DFT results

| compound | space group | system | method | remark | result | lab value |
|---|---|---|---|---|---|---|
| Ti4S2Te5Se | - | sheet | LDA | doubtful | electron affinity χ 5.0 eV | - |
| NaLiSr6Ir2O12 | R32 | - | GGA-PBEsol | - | ρ 6.299 g/cm³; avg. NN distance r_NN 2.147 Å; lattice parameter along the a axis 9.565 Å; unit-cell edge length c 11.30 Å; average distance between Li and its 6 nearest neighbours 2.265 Å; average distance between Na and its 6 nearest neighbours 2.346 Å | - |
| indium monochloride (InCl) | Cmcm | (001) facet, d_slab = 11.3 Å | GGA-PBE | - | electron affinity χ 3.2 eV | - |
| wurtzite gallium(III) antimonide | P6_3mc | (10-10) facet, d_slab = 14.9 Å | HSE | - | ionisation energy 4.8 eV | GaSb (F-43m): ionisation energy 4.8 eV (photoemission threshold) |
| TiRh3 | Pm-3m | neutral Rh vacancy, 32-atom cell, Ti-rich | r²SCAN | - | formation enthalpy 1.8 eV | - |
| Re3Co | P6_3/mmc | (10-10) facet, d_slab = 13.8 Å | LDA | - | avg. NN distance r_NN 2.590 Å; height difference between the highest and lowest nuclei in the film 12.05 Å; shortest interatomic contact 2.523 Å | - |
| CoNiAl2 | P4/mmm | (110) surface, 4.1 Å film | GGA-PBE | - | vacuum work function 4.8 eV | - |
| rucklidgeite (PbBi2Te4) | R-3m | sheet, 2 layers | rVV10 | - | electron affinity χ 4.6 eV | - |